DFT results

MgV2S3 in P63/mmc
functional: PBEsol+DMFT at 600 K, paramagnetic
largest DMFT instantaneous local moment m_inst along the spin quantisation axis: 3.02 Bohr magnetons
largest dynamically screened local magnetic moment along a single axis in the paramagnetic phase (DMFT): 2.89 Bohr magnetons
paramagnetic DFT+DMFT gap: 1.3 eV

In2S3 in P61
functional: r2SCAN+rVV10
calculated E_g^dir: 2.13 eV
experimental value: In2S3 (β, tetragonal, spinel type, I41/amd): smallest direct gap 2.03 eV